Simulation summary

- amorphous InGaZnO4 of low density (5.24 g/cm³), O atom (neighbours Ga at 1.93 Å (which has 5 O), In at 2.15 Å (4 O), In at 2.19 Å (6 O), In at 2.21 Å (5 O); 3.16 Å from the defect) at an O vacancy (charge +1; the missing O was bonded to 1 In, 1 Ga and 1 Zn; nearest metals In at 2.3 Å, Zn at 2.6 Å, Zn at 2.8 Å, Ga at 2.9 Å and In at 3.1 Å): LAK on r²SCAN geometries (remark: not checked against measurements; a learned potential made the glass; it may ionize in a larger cell; this form is never the stable one in HSE06) contact hyperfine parameter for O-17 -86.0 MHz, smallest-magnitude principal component of the oxygen-17 hyperfine interaction -78.0 MHz, ¹⁷O hyperfine principal value (intermediate in magnitude) -78.0 MHz, ¹⁷O hyperfine coupling Azz (largest-magnitude principal value) -101 MHz